First-principles data

Within rev-vdW-DF2, the band of the Si-O stretch of OH bonded to Hf and Si (one mode per cell) at the reacting site after the step O-H* + Hf(OMe)4 → O-Hf(OMe)3* + MeOH on hydroxylated α-cristobalite SiO2(101) (single silanols, 4.9 OH/nm²) (lateral cell size 1.6 nm²) (remark: not checked against measurements; the product may have lower forms) is found to have an out-of-plane IR intensity per cell of 45 km/mol. An O atom (bonded to 1 In, 2 Ga and 1 Zn; 3.68 Å from the defect) at interstitial H (charge -1; as a hydroxyl; nearest metals Ga at 2.4 Å, In at 2.8 Å, Zn at 2.9 Å, Zn at 3.0 Å and Ga at 3.6 Å) in amorphous mixed oxide of indium, gallium and zinc in the atomic proportions 3:2:1 was studied in r2SCAN meta-GGA (remark: such values missed their lab check; a learned potential made the glass; it may ionize in a larger cell; metals trap two of the electrons, and in HSE06 such forms are almost never as stable as charge +1; includes a lasting rearrangement of the glass), where its ¹⁷O quadrupole coupling constant (C_Q) equals -2.85 MHz and its η (EFG) equals 0.39. A Cl atom (bonded to Si of the surface) of reacted NbCl5 (split into Cl3Nb (on Ni and Si), Cl (on Si) and Cl (on Ni and Si)) on bare NiSi(010), in the setting Pnma, whose b is the shortest axis (coverage 0.89 per nm²) was studied in r2SCAN ΔSCF on r2SCAN+rVV10 geometries (remark: not checked against measurements; the thin slab distorts; the surface is metastable, as it has a lower form; other products may be lower), where its ΔEB(Cl 2p3/2) + Φ(adsorbate-free surface), relative to the average over 5 Cl bonded to Nb in gaseous NbCl5 equals -2.79 eV, its initial-state part of the Cl 2p3/2 shift (relative to Cl bonded to Nb in gaseous NbCl5, a mean over 5 such atoms, after adding the adsorbate-free surface's work function) equals -0.87 eV and its final-state (screening) part of the Cl 2p3/2 shift (relative to Cl bonded to Nb in gaseous NbCl5, a mean over 5 such atoms, after adding the adsorbate-free surface's work function) equals -1.92 eV. Within DD-PBE0 on HSE06 geometries, Sr_Hf–Vac_O in monoclinic HfO2 in P21/c (charge +1, spin 1/2, on the O site with 3 Hf at a mean 2.08 Å, about C1 symmetry, nucleus: Sr with 7 O at 2.29 to 3.08 Å, part of the defect, 2.34 Å from the atom with the most spin) (remark: this charge is never the stable one) is found to have an integrated spin magnetization in the atom's Voronoi volume of 0.011 electrons. The point defect B_i in ordered In0.5Al0.5P in P-4m2 was studied in r2SCAN meta-GGA (remark: the spin is unsure; a lower state may be missing), where its number of unpaired spins in charge state +3 equals 0.0, its number of unpaired spins in charge state +1 equals 0.0, its number of unpaired spins in charge state 0 equals 1, its number of unpaired spins in charge state -1 equals 0.0, its number of unpaired spins in charge state -2 equals 1 and its on-site magnetic moment of B in the 0 charge state, integrated over the PAW sphere equals 0.27 μ_B. The point defect Re_Ti in antiferrodistortive SrTiO3 (charge 0, spin 3/2, about C4h symmetry, nucleus: Ti with 6 O at 1.93 to 1.96 Å, 3.92 Å from the atom with the most spin, mean of 6 alike) was studied in DD-PBE0 on HSE06 geometries (remark: some of the distortion may be the host's own), where its integrated spin magnetization in the atom's Voronoi volume equals 0.052 electrons. Within HSE06 on r2SCAN geometries, an H atom (of a hydroxyl; nearest O at 0.968 and 2.17 Å; its O has Zn at 2.10 Å (which has 5 O), In at 2.21 Å (4 O), In at 2.30 Å (6 O)) at interstitial H (charge -1; as a hydroxyl; nearest metals Zn at 2.4 Å, Zn at 2.7 Å, In at 2.7 Å, In at 2.9 Å and In at 2.9 Å) in amorphous mixed oxide of indium, gallium and zinc in the atomic proportions 3:1:1 (remark: such values missed their lab check, which had only other elements; a learned potential made the glass; metals trap two of the electrons, and in HSE06 such forms are almost never as stable as charge +1; includes a lasting rearrangement of the glass) is found to have a ²H quadrupolar coupling constant (C_Q) of 0.293 MHz and a η (EFG) of 0.01. Within r2SCAN ΔSCF on r2SCAN+rVV10 geometries, a surface Al atom (bonded to F and 3 N; 1.7 Å below the adsorbate-free surface's top heavy atom) beside intact adsorbed NH3 on (0001) surface of AlN with three fluorine atoms for every four outermost aluminum atoms (adsorbed at a surface density of 1.00 × 10¹⁴ per cm²) (remark: its lab check passed, but had no case like this; the slab has an unscreened polarization field; the slab's own field lowers the top's lines by roughly 0.55 eV against the substrate's; its calibration, in a metal, may not carry over; a bond of the surface opens) is found to have an Al 2p3/2 binding energy (referenced to the vacuum level of the adsorbate-free surface, calibrated to one measured line) of 79.83 eV. Randomly placed Ag atoms on Ta sites in Ta in Im-3m (6.0 per 100 lattice sites) was studied in GGA-PBEsol, where its density of states at the Fermi level equals 1.1 states/(eV atom). water attack facilitated by NH3(aq) on the SiN_x model cluster Si(NH2)(OH)2-NHSiH3 with rupture of the Si–N bond (3 additional explicit H₂O, etchant at 1 mol L⁻¹, associative reaction path) was studied in LC-ωPBE-D3(BJ)/SMD//B3LYP-D4 (remark: this method missed its lab check), where its Gibbs free energy change at 25 °C from the separated reactants to transition state 4 (H-transfer step) equals 29.8 kJ/mol, its free energy ΔG of the fourth reaction intermediate referenced to infinitely separated reactants (adduct, 25 °C) equals 18.1 kJ/mol and its free energy of the product complex with respect to the isolated reactants at 25 °C equals -4.2 kJ/mol. Within rev-vdW-DF2, the band of the Si-N stretch of NH2 bonded to Si (mixed with the antisymmetric Si-N stretch of NH bonded to two Si; 3 modes per cell) at the reacting site after the step N-H* + N-Hf(NH2)3* → (N)2Hf(NH2)2* + NH3 (earlier: HfCl4 binds at N-H and loses Cl as HCl, then NH3 replaces the grafted group's Cl with NH2, releasing HCl (three times)) on β-Si3N4(0001) with 6.0 NH2 and 6.0 NH per nm² (1.5 nm² cell) (remark: such values missed their lab check in r2SCAN+rVV10; the product may have lower forms; less sure, as it couples to atoms that were held) is found to have a harmonic vibrational frequency (intensity-weighted average) of 830 cm⁻¹. Within HSE06 on r2SCAN+rVV10 geometries, a free-standing (011) slab of polar orthorhombic (Pca21) Hf0.5Zr0.5O2 with 8 cation layers (alternating hafnium and zirconium planes, polar along c, strained -3% in both in-plane directions, both faces bare) (remark: not checked against measurements; it may have no barrier to the lower form; only metastable) is found to have a vacuum level difference between the polar faces (positive minus negative) of -1.64 eV. An ordered alloy with V substituting for 1 of 8 Ti atoms in TiN in Fm-3m (neutral Ti7VN8 cell of symmetry Fm-3m, in tension along [100], other stresses relaxed) was studied in GGA-PBEsol (remark: not checked against measurements; may be of another magnetic state; earlier instabilities weren't tested; the pure host has one before its peak; too small to tell from the k-mesh's error), where its change in ideal tensile strength relative to the pure host equals -0.2 %. Within CCSD(T)//ωB97X-D3(BJ), the gas-phase dipolar dissociation e⁻ + Ni(C2H4)(CO)2 → Ni(C2H4)(CO)⁻ + CO⁺ + e⁻ (remark: not checked against measurements; some of this molecule's thresholds have a large triples correction; spin-contaminated) is found to have a thermochemical threshold at 0 K of 15.32 eV. Within binary-encounter-Bethe (BEB) theory on G0W0 levels//ωB97X-D3(BJ), gaseous GaHBr (name: bromohydridogallium) (remark: not checked against measurements) is found to have a total electron-impact ionization cross section at 10 eV of 0.182 Å², a total electron-impact ionization cross section at 12 eV of 0.772 Å², a total electron-impact ionization cross section at 15 eV of 2.22 Å², a total electron-impact ionization cross section at 20 eV of 4.31 Å², a total electron-impact ionization cross section at 30 eV of 6.62 Å² and a total electron-impact ionization cross section at 50 eV of 8.11 Å². Within rev-vdW-DF2, CH3CH(CH3)OH adsorbed on Ru(0001) precovered with 1.3 cod per nm² (1.59 nm² cell, cod: 1,5-cyclooctadiene) (remark: this method missed its lab check on clean surfaces; the clean surface's cell may differ in width) is found to have an adsorption energy difference from the bare surface (positive if weaker) of 0.13 eV.